According to RPBE, a (40-1)-oriented Sr4Nb5O15 surface [C2/m] has a RPBE ΔE_ads(*H) of -0.95 eV. At the RPBE level, a (010)-oriented HfSnO4 surface [P2/c] shows a RPBE ΔE_ads(*H) of -0.54 eV. At the RPBE level, Ti8N5 [P-4m2] shows a RPBE ΔE_ads(*H) of -0.649 eV. According to RPBE, the (110) surface of Heusler Co2MnGa [Fm-3m] has a RPBE ΔE_ads(*H) of -0.78 eV, a RPBE ΔE_ads(*S) of -2.37 eV and a RPBE adsorption energy of H relative to that of S of 1.59 eV. According to RPBE, the (11-24) surface of ZrTiTe3 [P-31c] (slab: large) has a RPBE ΔE_ads(*H) of 0.07 eV. According to RPBE, the (001) surface of YMn2Si2 [I4/mmm] has a RPBE ΔE_ads(*H) of -0.22 eV, a RPBE ΔE_ads(*N) of -1.27 eV and a RPBE adsorption energy of H relative to that of N of 1.058 eV. At the RPBE level, pentacopper silicide [P-62m] shows a RPBE ΔE_ads(*H) of -0.256 eV. At the RPBE level, a (105)-oriented LuNiGe2 surface [Immm] shows a RPBE ΔE_ads(*H) of -0.04 eV. According to RPBE, a (111)-oriented CrB-type zirconium monosilicide surface has a RPBE ΔE_ads(*H) of -0.20 eV. According to RPBE, a (10-11)-oriented AlB2-type manganese diboride surface has a RPBE ΔE_ads(*H) of -0.27 eV, an energy of adsorption of OH (GGA-RPBE) of -0.56 eV and a DFT-RPBE adsorption energy of atomic hydrogen minus that of OH of 0.29 eV. At the RPBE level, a (21-31)-oriented Ce2Mn3Cu9P7 surface [P-6] shows a RPBE ΔE_ads(*H) of -0.55 eV, a RPBE ΔE_ads(*S) of -2.00 eV and a RPBE adsorption energy of H relative to that of S of 1.44 eV. At the RPBE level, the (100) surface of CaPt2Zn4 [P42/mnm] shows a RPBE ΔE_ads(*H) of 0.00 eV.